{"compound": "tantalum molybdenum boride TaMoB", "space_group": "Cmcm", "system": "(001)-oriented surface, film 4.7 angstroms in thickness", "method": "DFT (r2SCAN)", "surface energy [J/m²]": 3.66}
{"compound": "magnesium germanide Mg2Ge", "space_group": "P-62m", "system": "(10-10)-oriented surface, film 18.5 angstroms in thickness", "method": "DFT (PBEsol)", "surface energy [J/m²]": 0.91}